Calculations on KBiO3 [Pn-3] with HSE06 hybrid DFT yield a computed least direct gap of 2.22 eV and a density of 5.88 g/cm³.

Calculations on Fe<sub>5</sub>V(PO<sub>4</sub>)<sub>6</sub> [R3, no. 146] with r2SCAN+U yield a volume of 11.9 Å³ per atom.

Calculations on GdCd<sub>7</sub>Zn<sub>8</sub>AsTe<sub>7</sub>Se<sub>8</sub> [R3m, no. 160] (anion: Se) with r2SCAN+rVV10 yield an energy of hydrolysis to H2Se of -0.22 eV per H₂O.

Calculations on Mg3Be8Al6GeSiN16 [P3m1] with r2SCAN meta-GGA yield a net moment of 0.00 μB per atom.

Calculations on CaMgS<sub>2</sub> [R-3m, no. 166] with r2SCAN+rVV10 yield a density of 2.67 g/cm³, an energy above competing phases of 28 meV/atom and a cohesive energy of 4.61 eV/atom.

With r2SCAN+U, we obtain for Pd<sub>3</sub>Ti<sub>2</sub>Ta<sub>2</sub>O<sub>12</sub> [C2/m, no. 12] a density of 7.48 g/cm³ and an energy above competing phases of 117 meV/atom.

With r2SCAN meta-GGA, we obtain for Ca<sub>2</sub>Fe<sub>2</sub>N<sub>3</sub> [C2/m, no. 12] a volume of 13.2 Å³ per atom.

Calculations on a (101)-oriented BiCu<sub>2</sub>O<sub>4</sub> surface [I4<sub>1</sub>/a, no. 88] with DFT (PBEsol) yield a surface energy of 0.94 J/m².

Calculations on Ga<sub>2</sub>Te<sub>2</sub>Se [Cc, no. 9] with r2SCAN+rVV10 yield a volume of 29.4 Å³ per atom.

With LDA against the same mixture relaxed again, we obtain for Ba<sub>13</sub>Au<sub>14</sub>Bi<sub>14</sub> [P-3, no. 147] (compare: mixture) an energy in LDA above the mixture of its competing phases of 38 meV per atom.

With HSE06 hybrid DFT, we obtain for LiCu<sub>2</sub>Cd<sub>4</sub>Ga<sub>3</sub>Se<sub>10</sub> [C2, no. 5] a computed least direct gap of 1.45 eV and a computed band gap with spin-orbit coupling of 1.36 eV.

With r2SCAN meta-GGA, we obtain for Sr<sub>2</sub>ZnTiO<sub>5</sub> [Ima2, no. 46] a bulk modulus of 116 GPa.

Calculations on HfVS4 [P2/m] with r2SCAN+rVV10 yield a density of 4.96 g/cm³, an energy above competing phases of 84 meV/atom, a cohesive energy of 5.35 eV/atom and a states at Fermi level of 0.27 per eV per atom.

With the study of a defect (r2SCAN+rVV10, against HSE06's band edges), we obtain for H at an interstitial site in Tl<sub>2</sub>CaSe<sub>2</sub> [R-3m, no. 166] a defect's formation energy in mid-gap, under the growth that favours it of 1.49 eV.

Calculations on a (001)-oriented Ni<sub>18</sub>ZnGa<sub>11</sub>Al<sub>6</sub> surface [Pm, no. 6] (slab: large) with r2SCAN meta-GGA yield an adsorption energy of H by r2SCAN of -0.45 eV, an adsorption energy of Cl by r2SCAN of -1.09 eV and an adsorption energy of H less that of Cl by r2SCAN of 0.63 eV.

Calculations on a (102)-oriented V<sub>2</sub>W surface [I4/mmm, no. 139] with r2SCAN meta-GGA yield a surface energy of 3.08 J/m².

Calculations on CaLaLuO<sub>2</sub>F<sub>4</sub> [P3m1, no. 156] with r2SCAN meta-GGA yield a shear modulus of 52 GPa and a Young's modulus of 136 GPa.

Calculations on Li<sub>2</sub>Ta<sub>2</sub>Mo<sub>3</sub>Si<sub>2</sub>N<sub>10</sub> [R3m, no. 160] with DFT (PBEsol) yield a net moment of 0.00 μB per atom.

With r2SCAN meta-GGA, we obtain for a (302)-oriented Zr<sub>4</sub>Ge<sub>3</sub>Si<sub>5</sub> surface [Amm2, no. 38] a surface energy of 1.40 J/m².

Calculations on CsGaOF<sub>2</sub> [Pbcm, no. 57] with derived from HSE06, and from the study of self-trapping (r2SCAN, with the carrier's self-interaction removed), with any spin-orbit correction yield a computed band gap, with any spin-orbit shift, less the depth of the self-trapped hole's level of 2.94 eV.

With r2SCAN meta-GGA, we obtain for LiZn<sub>2</sub>AlS<sub>4</sub> [Pmn2<sub>1</sub>, no. 31] a volume of 19.6 Å³ per atom.

With the study of doping limits (r2SCAN, against HSE06's band edges), we obtain for Sr3Sn2O7 [Cmcm] a n-type doping limit below the conduction-band bottom of -0.22 eV and a p-type doping limit above the valence-band top of 1.11 eV.

Calculations on Tl<sub>7</sub>RuP<sub>8</sub>O<sub>16</sub>F<sub>16</sub> [C2/m, no. 12] with r2SCAN+rVV10 yield a density of 5.10 g/cm³ and a cohesive energy of 4.51 eV/atom.

Calculations on AgMg<sub>2</sub>GaSe<sub>4</sub> [I-42m, no. 121] with HSEsol yield an energy of formation of -0.98 eV per atom.

With r2SCAN meta-GGA, we obtain for Tl<sub>12</sub>Si<sub>5</sub>O<sub>16</sub> [I-43m, no. 217] a net moment of 0.00 μB per atom.

With r2SCAN meta-GGA, we obtain for the (010) surface of TiCoCu2 [Pmmn] a surface energy of 1.99 J/m².

Calculations on OsAsP [Pmn2<sub>1</sub>, no. 31] with HSE06 hybrid DFT yield a computed least direct gap of 1.74 eV and a computed band gap with spin-orbit coupling of 1.28 eV.

With r2SCAN meta-GGA, we obtain for the (332) surface of Y4Rh3 [I-43d] a surface energy of 1.26 J/m².

Calculations on Ti<sub>17</sub>Ir<sub>18</sub>Sn [P4/mmm, no. 123] with r2SCAN meta-GGA yield a net moment of 0.00 μB per atom.

Calculations on BaBiO2Cl [Cmcm] with r2SCAN meta-GGA yield an energy of formation of -2.24 eV per atom.

Calculations on Te on I's site in Sr3SbI3 [I4132] with the study of a defect (r2SCAN, against HSE06's band edges, with one trapped carrier's self-interaction removed) yield a defect's formation energy in mid-gap, under the growth that favours it of 0.72 eV.

With r2SCAN+rVV10, we obtain for the (102) surface of CsAcO2 [P4/nmm] a surface energy of 0.33 J/m².